We ran PET-OMat-S (machine-learned potential) on HfZrV2H8 (#166) and found that its formation energy is -0.34 eV per atom. We ran DFT (PBE) on O substituting for N in rock-salt TiN (Fm-3m) (6.25% O) and found that its density of states within about 0.4 eV of the Fermi level is 0.415 states/eV per atom. When a sheet of SnCrTe3 is calculated with DFT (PBE), the magnetic moment is 0.60 μB per atom. We ran DFT (r2SCAN) on a sheet of NiO8ICl (R3) (2 layers) and found that its largest spin moment on one atom is 1.662 μB. We ran DFT (PBE) on a (001)-oriented surface of galena (lead monosulfide) (#225) (18.0 Å thick film) and found that its mean distance to the nearest neighbour is 2.785 Å, its distance between the film's outermost nuclei is 14.95 Å and its shortest distance between two atoms is 2.757 Å. We ran DFT (PBEsol) on a neutral Sn vacancy (site 2 of 2) in SnSi2 (P3m1) (24-atom cell, Sn-rich) (remark: doubtful) and found that its formation energy is 1.60 eV. When Sn substituting for Sb (site 2 of 2) in a sheet of Bi2Sb2SeSTe4 (1 in 4) is calculated with DFT (PBE) (remark: doubtful), the work function is 5.57 eV. We ran RPBE on the (010) surface of Ta2WMoSi8 (Cmm2) (12.0 Å film) (remark: doubtful: it includes the strain energy of another functional's geometry) and found that its surface energy is 1.98 J/m². We ran revTPSS on the Al2InN3(10-10) surface (#164) (13.1 Å thick film) and found that its work function is 4.46 eV. We ran DFT (PBE) on the TiW(001) surface (#11) (20.5 Å thick film) and found that its density of states within about 0.2 eV of the Fermi level is 1.259 states/eV per atom. We ran r²SCAN+D3(BJ)-ATM on TiZrGeSi3 (#21) and found that its formation energy is -0.50 eV per atom. We ran revPBE on a neutral selenium-site vacancy (V_Se) in a sheet of ordered SnS1.5Se0.5 (36 atoms per supercell) and found that its calculated widest gap near the Fermi level is 0.738 eV and its calculated gap between filled and empty levels is 0.738 eV. When the Sc2CO(11-20) surface (#187) (7.5 Å thick film) is calculated with DFT (PBEsol), the ionization energy is 2.92 eV. When a free-standing 2D crystal of ordered InTe0.5Se0.5 (#160) (2L) is calculated with HSE06@PBE, the calculated band gap is 1.33 eV. When Li4Ta3NbO12 (R3) is calculated with DFT-LDA (remark: doubtful), the hole mass (harmonic mean over directions) is 2.167 m_e. We ran DFT (PBE) on HfSi2N4 (#9) and found that its lattice constant a is 6.260 Å, its lattice constant b is 9.674 Å and its lattice constant c is 5.719 Å.